Computed values

formula	space group	method	result
Sc6Pt2C	P21/c	r²SCAN	mean Bader charge (Sc) 1.47 e; mean Bader charge (Pt) -2.97 e; mean Bader charge (C) -2.28 e
eta-Hf3N2	-	r²SCAN	mean Bader charge (N) -1.96 e
InAlMoO6	No. 102	r²SCAN	mean Bader charge (In) 2.03 e; mean Bader charge (Al) 2.60 e; mean Bader charge (Mo) 2.92 e; mean Bader charge (O) -1.26 e
tin monosulfide (SnS)	No. 83	r²SCAN+rVV10	mean Bader charge (Sn) 0.99 e; mean Bader charge (S) -0.99 e
La8As4P3S	No. 166	r²SCAN+rVV10	mean Bader charge (La) 1.68 e; mean Bader charge (As) -1.69 e; mean Bader charge (P) -1.76 e; mean Bader charge (S) -1.43 e
Hf5TiC5	No. 12	r²SCAN	mean Bader charge (Hf) 1.75 e; mean Bader charge (Ti) 1.79 e; mean Bader charge (C) -2.10 e
La8Rh5Cu	No. 82	r²SCAN	mean Bader charge (La) 1.22 e; mean Bader charge (Rh) -1.70 e; mean Bader charge (Cu) -1.22 e
ScCuAgGa	No. 216	r²SCAN	mean Bader charge (Sc) 1.53 e; mean Bader charge (Cu) -0.56 e; mean Bader charge (Ag) -0.77 e; mean Bader charge (Ga) -0.20 e
Sc2Rh5Si3	No. 36	r²SCAN	mean Bader charge (Sc) 1.63 e; mean Bader charge (Rh) -0.96 e; mean Bader charge (Si) 0.52 e
SrNi4Bi12	No. 204	r²SCAN+rVV10	mean Bader charge (Sr) 1.35 e; mean Bader charge (Ni) -0.26 e; mean Bader charge (Bi) -0.03 e
Cs2LiRhBr6	No. 164	r²SCAN+rVV10	mean Bader charge (Cs) 0.85 e; mean Bader charge (Li) 0.90 e; mean Bader charge (Rh) 0.72 e; mean Bader charge (Br) -0.56 e
Y2Rh3Si	R-3m	r²SCAN	mean Bader charge (Y) 1.60 e; mean Bader charge (Rh) -1.09 e; mean Bader charge (Si) 0.07 e
LiCrV(P2O7)2	No. 1	r²SCAN+U	mean Bader charge (Li) 0.92 e; mean Bader charge (Cr) 2.02 e; mean Bader charge (V) 2.34 e; mean Bader charge (P) 3.89 e; mean Bader charge (O) -1.49 e
Ba2PtGa	No. 11	r²SCAN	mean Bader charge (Ba) 1.12 e; mean Bader charge (Pt) -1.62 e; mean Bader charge (Ga) -0.62 e
Co4InSn6	I-42m	r²SCAN	mean Bader charge (Co) -0.44 e; mean Bader charge (In) 0.33 e; mean Bader charge (Sn) 0.24 e
Ba2CrS3	No. 62	r²SCAN+rVV10	mean Bader charge (Ba) 1.45 e; mean Bader charge (Cr) 1.10 e; mean Bader charge (S) -1.34 e
Ta7In	No. 65	r²SCAN	mean Bader charge (Ta) 0.09 e; mean Bader charge (In) -0.62 e
Rh2BiSb	P-6m2	r²SCAN	mean Bader charge (Rh) -0.47 e; mean Bader charge (Bi) 0.49 e; mean Bader charge (Sb) 0.46 e
LaSc7	Fm-3m	r²SCAN	mean Bader charge (La) -1.23 e; mean Bader charge (Sc) 0.18 e
Ti4GaAs	No. 124	r²SCAN	mean Bader charge (Ti) 0.76 e; mean Bader charge (Ga) -1.53 e; mean Bader charge (As) -1.53 e
NaPb2OsO6	No. 14	r²SCAN	mean Bader charge (Na) 0.88 e; mean Bader charge (Pb) 1.51 e; mean Bader charge (Os) 2.65 e; mean Bader charge (O) -1.09 e
lanthanum borogermanate stillwellite	No. 144	r²SCAN	mean Bader charge (La) 2.29 e; mean Bader charge (Ge) 2.45 e; mean Bader charge (B) 2.44 e; mean Bader charge (O) -1.44 e
Cs2Rb2P2O7	No. 12	r²SCAN	mean Bader charge (Cs) 0.88 e; mean Bader charge (Rb) 0.89 e; mean Bader charge (P) 3.84 e; mean Bader charge (O) -1.60 e
Ac2MnScS6	P21/c	r²SCAN	mean Bader charge (Mn) 1.36 e; mean Bader charge (Sc) 1.85 e; mean Bader charge (Ac) 2.12 e; mean Bader charge (S) -1.24 e